DFT results

r2SCAN+rVV10 predicts that LuYS₃ (space group Imm2, No. 44) has a hole effective mass in the heaviest direction of 1.09 m₀, an energy separation between the highest and second-highest valence bands at the VBM k-point of 0.10 eV, a smallest splitting between the lowest and next conduction bands near the conduction band minimum of 1.62 eV and a closest approach in energy of the top valence band to the next lower band around the VBM of 0.05 eV. r2SCAN, averaged at 300 K predicts that KYS₂ (space group R3̄m, No. 166) has a mean hole effective mass mh* of 0.91 m₀. r2SCAN predicts that CsNbWN₄ (space group P6₃, No. 173) has a volume of 21.5 Å³ per atom. r2SCAN, from the optical spectrum gives CaAu (space group Cmcm, No. 63) an intraband plasma energy ħω_p of 4.87 eV.